First-principles data

HSE06//r2SCAN+rVV10 predicts that hydroxylated bixbyite In2O3(111), with 3.4 bridging OH per nm², after adsorbing 3.4 HF per nm² (1.78 nm² cell) (remark: a rebuilt layer, which a real surface needn't reach) has a highest occupied level of the slab's upper half (relative to vacuum) of -8.12 eV and a lowest unoccupied level of the slab's upper half (relative to vacuum) of -5.18 eV.
ωB97M-V//ωB97X-D3(BJ) gives the ligand redistribution TiCl4(g) + Al(C2H5)3(g) → Ti(C2H5)Cl3(g) + Al(C2H5)2Cl(g) a Eckart tunneling factor at the highest transition state (100 °C) of 1, a Eckart tunneling factor at the highest transition state (200 °C) of 1, a Eckart tunneling factor at the highest transition state (300 °C) of 1 and a Eckart tunneling factor at the highest transition state (400 °C) of 1.
HSE06 on r2SCAN geometries gives SnO2 (P42/mnm) with a substitutional antimony concentration of 1.7×10²¹ cm⁻³ (6.25% of the tin positions) (regularly spaced neutral dopants, constrained to the pristine r2SCAN cell, no SO coupling) (remark: not checked against measurements) a Fermi level above the conduction band edge (undoped host with as many electrons in rigid bands) of 1.620 eV and a density of states at the Fermi level (undoped host with as many electrons in rigid bands) of 2.1e+21 per eV per cm³.
rev-vdW-DF2 predicts that the band of the O-H stretch of hydrogen-bonded OH2 bonded to Al (the 2nd highest in wavenumber of 6 such; one mode per cell) on AlN(0001) with three OH and one H2O per four surface Al atoms (one adsorbate on each) (1.0 nm² supercell) (remark: the slab has an unscreened polarization field) has a harmonic wavenumber of 2882 cm-1.
r2SCAN + T-matrix and Boltzmann transport gives interstitial Si in zinc-blende AlP (F-43m) (charge +2, no free-carrier scattering, 1e20 defects/cm³, 300 K, relaxation-time approximation) (remark: this method missed its lab check on dopants that give free carriers; the defect's scattering is probably a little low; rough, as an atom is too loosely held to be harmonic) a phonon frequency (below which 50% of the heat is carried) of 3.4 THz and a phonon mean free path (below which 50% of the heat is carried) of 75 nm.
HSE06 ΔSCF on r2SCAN+rVV10 geometries gives an N atom (in C8H12HfNO2; bonded to 2 C and Hf) of the adsorbed product of the step O-Hf(C5H5)(NMe2)2* + HCOOH → O-Hf(C5H5)(NMe2)(O2CH)* + HNMe2 (earlier: HfCp(NMe2)3 binds at O-H and loses NMe2 as HNMe2) on (101) face of alpha-cristobalite SiO2 carrying 4.9 hydroxyls per square nanometre as single silanols (adsorption density 0.61 nm⁻²) (remark: not checked against measurements; the product may have lower forms) a core-level N 1s binding-energy shift (relative to N bonded to 2 C and Hf in gaseous HfCp(NMe2)3) of 0.21 eV.
RPBE predicts that interstitial nitrogen at the coincidence boundary between the (110) face of tetragonal WSi2 and the Ti-terminated TiN(111) surface (1 solute per 0.71 nm², 4:9 surface unit cell match, twist angle 0.2°, TiN strain 1.2% and 0.4%) (remark: the same calculation in r2SCAN missed its lab check; an idealized interface, with no sites tried inside the TiN; the conductor would break within itself first) has a Rice-Wang change in the work of separation per solute atom (negative if embrittling) (solute on the TiN fracture surface) of -2.02 eV.
CCSD(T)//ωB97X-D3(BJ) predicts that the gas-phase dissociative electron attachment e⁻ + MeSO3H → CH2SO2OH⁻ + H (parent molecule: methanesulfonic acid) (remark: not checked against measurements) has a thermochemical threshold energy at 0 K of 2.09 eV.